[DFT-HSE06] rutile TiO2, interstitial palladium (remark: a lower state may be missing; a charge may not be stable; this method missed its lab check on levels): 0–0 transition energy for hole capture starting from charge state +3 = 1.91 eV, relaxation energy for hole capture in charge state +3 = 1.17 eV, average phonon energy for hole capture in charge state +3 = 67 meV, lower limit on the Huang–Rhys factor for hole capture by a center of charge +3 = 17.5, crossing-point barrier for nonradiative multiphonon hole capture by the center in charge state +3 = 0.12 eV, peak emission energy Eem for hole capture at charge +3 (if radiative) = 0.74 eV
[r2SCAN+rVV10 with HSE06 band edges] cristobalite-like GeSe2 [I-42d], interstitial oxygen (remark: a lower state may be missing): 0–0 transition energy for hole capture starting from charge state -2 = 1.62 eV, relaxation energy for hole capture in charge state -2 = 0.98 eV, photoluminescence linewidth at 300 K for recombination of a valence-band hole with the defect in charge state -2 = 0.53 eV
[DFT-HSE06] wurtzite AlN [P63mc], Zr on Al's site (remark: this method missed its lab check on levels): 0–0 transition energy for hole capture starting from charge state 0 = 4.57 eV, relaxation energy for hole capture in charge state 0 = 0.78 eV, average phonon energy for hole capture in charge state 0 = 80 meV, lower limit on the Huang–Rhys factor for hole capture by a center of charge 0 = 9.8, crossing-point barrier for nonradiative multiphonon hole capture by the center in charge state 0 = 4.57 eV, peak emission energy Eem for hole capture at charge 0 (if radiative) = 3.79 eV
[r2SCAN with HSE06 band edges] B-Ta2O5, interstitial silver (remark: a lower state may be missing): zero-phonon line (ZPL) for electron capture at q = +2 = 3.34 eV, lattice relaxation energy for electron capture by the +2 charge state = 1.23 eV, average phonon energy for electron capture in charge state +2 = 53 meV, classical barrier for nonradiative electron capture in the +2 charge state = 0.90 eV, spectral width of the emission at T = 300 K (e⁻ capture, initial q = +2) = 0.69 eV
[DD-RSH-CAM] tetragonal ordered Ge0.25Si0.75 [P-4m2], calcium substitutional on silicon, at the 2g position of the ordered alloy, a site surrounded by 2 Si and 2 Ge atoms at 2.38 Å on average (remark: may be too deep; this method missed its lab check on levels): zero-phonon line (ZPL) for electron capture at q = 0 = 0.47 eV
[r2SCAN with HSE06 band edges] wurtzite BeO [P63mc], Ga on Be's site (remark: this method missed its lab check on levels): 0–0 transition energy for hole capture starting from charge state -1 = 6.96 eV, relaxation energy for hole capture in charge state -1 = 1.83 eV, average phonon energy for hole capture in charge state -1 = 81 meV, lower limit on the Huang–Rhys factor for hole capture by a center of charge -1 = 22.4, crossing-point barrier for nonradiative multiphonon hole capture by the center in charge state -1 = 3.60 eV, photoluminescence linewidth at 300 K for recombination of a valence-band hole with the defect in charge state -1 = 0.95 eV
[r2SCAN with HSE06 band edges] monoclinic ordered In0.125Al0.875N [Cm], interstitial oxygen, ordered alloy (remark: a lower state may be missing): zero-phonon line (ZPL) for electron capture at q = +1 = 3.17 eV, lattice relaxation energy for electron capture by the +1 charge state = 0.90 eV, average phonon energy for electron capture in charge state +1 = 99 meV, classical barrier for nonradiative electron capture in the +1 charge state = 1.43 eV, spectral width of the emission at T = 300 K (e⁻ capture, initial q = +1) = 0.72 eV
[DD-RSH-CAM] zinc-blende Ge0.5Si0.5, magnesium substitutional on germanium (remark: a charge may not be stable): zero-phonon line (ZPL) for electron capture at q = 0 = 0.53 eV, lattice relaxation energy for electron capture by the 0 charge state = 0.11 eV, average phonon energy for electron capture in charge state 0 = 42 meV, Huang–Rhys factor (lower bound) for electron capture in the 0 charge state = 2.6, classical barrier for nonradiative electron capture in the 0 charge state = 0.42 eV, vertical emission energy for radiative electron capture by the 0 state = 0.43 eV
[DFT-HSE06] Ge, interstitial zinc (remark: an unsure finite-size correction; a lower state may be missing; this method missed its lab check on levels): 0–0 transition energy for hole capture starting from charge state 0 = 0.47 eV, relaxation energy for hole capture in charge state 0 = 0.05 eV, peak emission energy Eem for hole capture at charge 0 (if radiative) = 0.43 eV, photoluminescence linewidth at 300 K for recombination of a valence-band hole with the defect in charge state 0 = 0.12 eV
[DD-RSH-CAM] 2H-WS2 [P63/mmc], interstitial Co (remark: a lower state may be missing; this method missed its lab check on levels): zero-phonon line (ZPL) for electron capture at q = +2 = 1.16 eV, lattice relaxation energy for electron capture by the +2 charge state = 0.08 eV, vertical emission energy for radiative electron capture by the +2 state = 1.08 eV, spectral width of the emission at T = 300 K (e⁻ capture, initial q = +2) = 0.15 eV
[DFT-HSE06] tetragonal perovskite BaTiO3, tantalum substitutional on barium (remark: the perfect host is probably unstable at 0 K): 0–0 transition energy for hole capture starting from charge state +2 = 3.06 eV, relaxation energy for hole capture in charge state +2 = 1.07 eV, average phonon energy for hole capture in charge state +2 = 80 meV, lower limit on the Huang–Rhys factor for hole capture by a center of charge +2 = 13.4, crossing-point barrier for nonradiative multiphonon hole capture by the center in charge state +2 = 0.92 eV, peak emission energy Eem for hole capture at charge +2 (if radiative) = 1.99 eV
[r2SCAN with HSE06 band edges] Cu2O [Pn-3m], Pd on Cu's site: zero-phonon line (ZPL) for electron capture at q = +1 = 1.31 eV, lattice relaxation energy for electron capture by the +1 charge state = 0.04 eV, spectral width of the emission at T = 300 K (e⁻ capture, initial q = +1) = 0.10 eV
[DD-RSH-CAM] m-ZrO2, cobalt substitutional on zirconium (remark: this method missed its lab check on levels): zero-phonon line (ZPL) for electron capture at q = -1 = 3.61 eV, lattice relaxation energy for electron capture by the -1 charge state = 1.24 eV, average phonon energy for electron capture in charge state -1 = 74 meV, Huang–Rhys factor (lower bound) for electron capture in the -1 charge state = 16.7, classical barrier for nonradiative electron capture in the -1 charge state = 1.14 eV, vertical emission energy for radiative electron capture by the -1 state = 2.37 eV
[DFT-HSE06] 3C-SiC, gold substitutional on carbon: 0–0 transition energy for hole capture starting from charge state +2 = 1.26 eV, relaxation energy for hole capture in charge state +2 = 0.30 eV, average phonon energy for hole capture in charge state +2 = 73 meV, crossing-point barrier for nonradiative multiphonon hole capture by the center in charge state +2 = 0.76 eV, peak emission energy Eem for hole capture at charge +2 (if radiative) = 0.96 eV, photoluminescence linewidth at 300 K for recombination of a valence-band hole with the defect in charge state +2 = 0.37 eV
[DFT-HSE06] HfZrO4 [Cmmm], Br on O's site, on the 4g site with 1 Hf + 2 Zr neighbours at a mean 2.10 Å (remark: a lower state may be missing; a charge may not be stable; this method missed its lab check on levels): 0–0 transition energy for hole capture starting from charge state 0 = 4.97 eV, relaxation energy for hole capture in charge state 0 = 0.74 eV, average phonon energy for hole capture in charge state 0 = 74 meV, lower limit on the Huang–Rhys factor for hole capture by a center of charge 0 = 10.1, crossing-point barrier for nonradiative multiphonon hole capture by the center in charge state 0 = 6.00 eV, peak emission energy Eem for hole capture at charge 0 (if radiative) = 4.23 eV
[r2SCAN with HSE06 band edges] m-HfO2, phosphorus substitutional on oxygen, at the 4e position, surrounded by 3 hafnium and 1 oxygen atoms averaging 2.19 Å away (remark: this method missed its lab check on levels): 0–0 transition energy for hole capture starting from charge state -1 = 3.24 eV, relaxation energy for hole capture in charge state -1 = 0.98 eV, average phonon energy for hole capture in charge state -1 = 55 meV, lower limit on the Huang–Rhys factor for hole capture by a center of charge -1 = 17.8, crossing-point barrier for nonradiative multiphonon hole capture by the center in charge state -1 = 1.30 eV, photoluminescence linewidth at 300 K for recombination of a valence-band hole with the defect in charge state -1 = 0.62 eV